According to r2SCAN, a Ga atom (bonded to 5 O; 3.78 Å from the defect) at an O vacancy holding two H (charge +2; as one H on metal and a hydroxyl; the missing O was bonded to 2 In and 1 Ga; nearest metals Ga at 1.8 Å, In at 2.1 Å, In at 3.0 Å, Ga at 3.7 Å and Ga at 3.7 Å) in amorphous InGaZnO₄ (a-InGaZnO₄) (remark: such values missed their lab check; a learned potential made the glass) has a quadrupole coupling C_Q of ⁷¹Ga of 16.5 MHz and a field-gradient asymmetry η of 0.17.
At the LAK on r2SCAN geometries level, a Ga atom (bonded to 4 O; 3.99 Å from the defect) at interstitial H (charge -1; as a hydroxyl; nearest metals Ga at 2.6 Å, Ga at 2.6 Å, In at 2.8 Å, Ga at 3.1 Å and Ga at 3.1 Å) in amorphous In-Ga-O with In:Ga = 1:5 (remark: such values missed their lab check; a learned potential made the glass; metals trap two of the electrons, and in HSE06 such forms are almost never as stable as charge +1) shows a quadrupole coupling C_Q of ⁷¹Ga of 16.3 MHz.
At the LAK on r2SCAN geometries level, a Ga atom (bonded to 4 O; 3.74 Å from the defect) (the lower in coupling of 2 such) at an O vacancy holding one H (charge +1; as H on metal; the missing O was bonded to 1 In and 2 Zn; nearest metals Zn at 1.8 Å, Zn at 1.9 Å, In at 2.8 Å, Zn at 2.8 Å and Zn at 3.3 Å) in a-In–Ga–Zn–O with cation ratio In:Ga:Zn = 1:1:2 (remark: such values missed their lab check; a learned potential made the glass) shows a quadrupole coupling C_Q of ⁷¹Ga of -13.7 MHz.
At the HSE06 on r2SCAN geometries level, a Ga atom (bonded to 4 O; 3.10 Å from the defect) at an O vacancy (charge 0; the missing O was bonded to 2 In and 1 Ga; nearest metals In at 1.7 Å, In at 1.7 Å, Ga at 2.6 Å, Ga at 3.1 Å and Ga at 3.3 Å) in amorphous In-Ga-O with In:Ga = 2:1 (remark: such values missed their lab check; a learned potential made the glass; it may ionize in a larger cell) shows a quadrupole coupling C_Q of ⁷¹Ga of 18.7 MHz.
At the r2SCAN level, a Ga atom (bonded to 5 O; 2.35 Å from the defect) at interstitial H (charge +1; as a hydroxyl; nearest metals Ga at 2.3 Å, Zn at 2.3 Å, Ga at 2.4 Å, Ga at 2.6 Å and Zn at 2.8 Å) in amorphous Ga-Zn oxide (Ga:Zn = 1:1) (remark: such values missed their lab check; a learned potential made the glass) shows a quadrupole coupling C_Q of ⁷¹Ga of 11.5 MHz and a field-gradient asymmetry η of 0.42.
According to HSE06 on r2SCAN geometries, a Ga atom (bonded to 4 O; to 5 O without the defect; 2.50 Å from the defect) at an O vacancy (charge +2; the missing O was bonded to 2 In, 1 Ga and 1 Zn; nearest metals Zn at 2.0 Å, In at 2.3 Å, In at 2.4 Å, Ga at 2.5 Å and Ga at 2.7 Å) in a-In–Ga–Zn–O with cation ratio In:Ga:Zn = 4:2:3 (remark: such values missed their lab check; a learned potential made the glass) has a quadrupole coupling C_Q of ⁷¹Ga of 36.5 MHz.
According to HSE06 on r2SCAN geometries, a Ga atom (bonded to 4 O; 3.35 Å from the defect) at an O vacancy holding one H (charge -1; as H on metal; the missing O was bonded to 3 In and 1 Ga; nearest metals Ga at 1.6 Å, In at 2.2 Å, In at 2.4 Å, In at 2.5 Å and Ga at 3.4 Å) in a-In–Ga–Zn–O with cation ratio In:Ga:Zn = 2:1:2 (remark: such values missed their lab check; a learned potential made the glass; it may ionize in a larger cell; metals trap two of the electrons, and in HSE06 such forms are almost never as stable as charge +1; includes a lasting rearrangement of the glass) has a quadrupole coupling C_Q of ⁷¹Ga of 22.0 MHz.
At the LAK on r2SCAN geometries level, a Ga atom (bonded to 4 O; 3.75 Å from the defect) at interstitial H (charge -1; as a hydroxyl; nearest metals In at 2.4 Å, Ga at 2.5 Å, In at 2.5 Å, In at 2.7 Å and Ga at 3.0 Å) in amorphous In-Ga-O with In:Ga = 1:1 (remark: such values missed their lab check; a learned potential made the glass; metals trap two of the electrons, and in HSE06 such forms are almost never as stable as charge +1; includes a lasting rearrangement of the glass) shows a quadrupole coupling C_Q of ⁷¹Ga of -22.2 MHz.
According to LAK on r2SCAN geometries, a Ga atom (bonded to 5 O at 1.83 to 2.00 Å) in amorphous Ga-Zn-O with Ga:Zn = 5:1 (non-defective cell, melt-quench realization 1) (remark: such values missed their lab check; a learned potential made the glass) has a quadrupole coupling C_Q of ⁷¹Ga of -7.9 MHz.
At the r2SCAN level, a Ga atom (bonded to 4 O; 3.85 Å from the defect) at interstitial H (charge -1; as H on metal; nearest metals In at 1.8 Å, In at 2.3 Å, In at 2.4 Å, Zn at 2.7 Å and In at 3.4 Å) in a-In–Ga–Zn–O with cation ratio In:Ga:Zn = 5:1:3 (remark: such values missed their lab check; a learned potential made the glass; usually not the lowest form at this charge; includes a lasting rearrangement of the glass) shows a quadrupole coupling C_Q of ⁷¹Ga of -8.2 MHz and a field-gradient asymmetry η of 0.66.
According to r2SCAN, a Ga atom (with a share of the trapped electrons; neighbours O at 1.83, 1.87 and 1.93 Å; nearest metal Zn at 2.74 Å; 1.57 Å from the defect) at an O vacancy (charge 0; the missing O was bonded to 1 In, 1 Ga and 2 Zn; nearest metals Ga at 1.6 Å, In at 1.7 Å, Zn at 2.4 Å, Zn at 2.5 Å and Zn at 3.5 Å) in amorphous In-Ga-Zn oxide (In:Ga:Zn = 4:1:1) (remark: such values missed their lab check; a learned potential made the glass; the sign means little, as η is near 1) has a quadrupole coupling C_Q of ⁷¹Ga of 15.8 MHz and a field-gradient asymmetry η of 0.94.
According to r2SCAN, a Ga atom (bonded to 4 O; 3.82 Å from the defect) at interstitial H (charge -1; as a hydroxyl; nearest metals Zn at 2.3 Å, In at 2.5 Å, Ga at 2.6 Å, In at 2.8 Å and In at 3.4 Å) in a-In–Ga–Zn–O with cation ratio In:Ga:Zn = 3:2:1 (remark: such values missed their lab check; a learned potential made the glass; it may ionize in a larger cell; metals trap two of the electrons, and in HSE06 such forms are almost never as stable as charge +1) has a quadrupole coupling C_Q of ⁷¹Ga of 28.9 MHz and a field-gradient asymmetry η of 0.24.
At the r2SCAN level, a Ga atom (bonded to 4 O; 3.08 Å from the defect) at an O vacancy holding one H (charge -1; as H on metal; the missing O was bonded to 1 In and 2 Ga; nearest metals Ga at 1.5 Å, In at 1.6 Å, Ga at 2.3 Å, Ga at 3.3 Å and Zn at 3.6 Å) in amorphous In-Ga-Zn oxide (In:Ga:Zn = 1:4:1) (remark: such values missed their lab check; a learned potential made the glass; metals trap two of the electrons, and in HSE06 such forms are almost never as stable as charge +1) shows a quadrupole coupling C_Q of ⁷¹Ga of 19.9 MHz and a field-gradient asymmetry η of 0.39.
According to r2SCAN, a Ga atom (neighbours O at 1.83, 1.87 and 1.91 Å; H at 1.54 Å; nearest metal Ga at 3.10 Å; 1.54 Å from the defect) at interstitial H (charge -1; as H on metal; nearest metals Ga at 1.5 Å, Ga at 1.9 Å, Ga at 2.9 Å, Ga at 3.2 Å and Ga at 3.3 Å) in amorphous Ga₂O₃ (a-Ga₂O₃) (remark: such values missed their lab check; a learned potential made the glass; usually not the lowest form at this charge) has a quadrupole coupling C_Q of ⁷¹Ga of 25.6 MHz and a field-gradient asymmetry η of 0.49.
According to LAK on r2SCAN geometries, a Ga atom (neighbours O at 1.84, 1.88 and 1.89 Å; H at 1.64 Å; nearest metal Zn at 3.08 Å; 1.64 Å from the defect) at an O vacancy holding one H (charge +1; as H on metal; the missing O was bonded to 1 In, 1 Ga and 1 Zn; nearest metals Ga at 1.8 Å, Zn at 2.0 Å, In at 2.5 Å, Zn at 3.3 Å and In at 3.8 Å) in a-In–Ga–Zn–O with cation ratio In:Ga:Zn = 5:1:6 (remark: such values missed their lab check; a learned potential made the glass; the sign means little, as η is near 1) has a quadrupole coupling C_Q of ⁷¹Ga of -16.5 MHz and a field-gradient asymmetry η of 0.98.
According to HSE06 on r2SCAN geometries, a Ga atom (bonded to 4 O; 2.88 Å from the defect) at interstitial H (charge +1; as a hydroxyl; nearest metals Zn at 2.3 Å, Ga at 2.4 Å, Zn at 2.7 Å, In at 2.8 Å and Ga at 2.9 Å) in a-In–Ga–Zn–O with cation ratio In:Ga:Zn = 3:1:2 (remark: such values missed their lab check; a learned potential made the glass; the sign means little, as η is near 1) has a quadrupole coupling C_Q of ⁷¹Ga of 12.7 MHz.